At the r2SCAN+rVV10 level, GeO [P212121] shows a formation energy of -1.22 eV/atom. In experiments on GeO (phase not stated), the formation enthalpy is -262 kJ/mol (298 K).

At the r²SCAN level, Sr3(AsO4)2 [R-3m] shows a formation energy of -2.52 eV/atom. When Sr3(AsO4)2 (R-3m) is measured, the formation enthalpy is -800.7 kcal/mol (single crystal, 298 K).

According to r²SCAN, Li2SrAg2Sb2 [R-3m] has a formation energy of -0.68 eV/atom.

At the r2SCAN+rVV10 level, CoPd3Bi8 [P2/m] shows a formation energy of -0.11 eV/atom.